Simulation summary

splitting of Co(CH2CHCH2)(CO)3* into co-products Co(CH2CHCH2)(CO)2* and CO* on the (0001) face of cobalt was studied in RPBE//rev-vdW-DF2 (remark: this method puts whole depositions too far uphill; a ligand is bound by another atom than usual), where its reaction energy at infinite separation of the adsorbed species equals -0.55 eV.

Within RPBE ΔSCF on r2SCAN+rVV10 geometries, a C atom (in C7H9; bonded to H and 2 C, and to Ru of the surface; one of 4 alike) of the adsorbed product of the step Ru(EtCp)2 → Ru(EtCp)* + EtCp* on pristine Ru(0001) (surface concentration Γ = 0.99 nm⁻²) (remark: its lab check passed, but had no case like this; the product may have lower forms) is found to have a C 1s binding energy (referenced to the Fermi level, calibrated to one measured line) of 284.03 eV.